First-principles data

HSE06 on r²SCAN geometries run on low-density a-InGaZnO₄ model with ρ = 4.75 g·cm⁻³, O atom (bonded to 2 In, 1 Ga and 1 Zn; 3.90 Å from the defect) at interstitial H (charge -1; as H on metal; nearest metals In at 1.8 Å, Ga at 2.8 Å, In at 3.1 Å, In at 3.1 Å and Zn at 3.2 Å) (remark: such values missed their lab check; a learned potential made the glass; usually not the lowest form at this charge) finished: nuclear quadrupole coupling constant C_Q of ¹⁷O = -2.46 MHz